compound, space group, case, method, bulk modulus [GPa], lab value
tetragonal MoVC2, "P4/mmm, no. 123", -, GGA-PBEsol, 345, -
hexagonal Zn2HgTe3, "P6_3mc, no. 186", -, r²SCAN, 45, -
tetragonal Ni3Pd3Mn2, "P4mm, no. 99", -, PET-OMat-S (machine-learned potential), 149, -
Pd4GeSi, Pmn21, -, SevenNet-0 (machine-learned potential), 152, -
orthorhombic SiGe, "Pmc2_1, no. 26", -, GGA-PBE, 75, -
monoclinic Al2NiCo, "P2/m, no. 10", -, PET-OMat-S (machine-learned potential), 164, -
ZrHf3O8, C222, -, SevenNet-l3i5+D3(BJ) (machine-learned potential), 186, -
monoclinic NiRu2, "C2/m, no. 12", -, MACE-MPA-0 (machine-learned potential), 262, -
cubic Li3Ge, "Fm-3m, no. 225", on the lattice of Li3Pb, PET-MAD-S 1.6 (machine-learned potential), 14, -
monoclinic Pt3CoGe4, "Pm, no. 6", -, SevenNet-l3i5 (machine-learned potential), 141, -
Sr, Im-3m, -, optB88-vdW, 12, Sr (Fm-3m): bulk modulus = 11.6 GPa (300 K)
LiCoGa2, Fm-3m, -, LDA, 130, -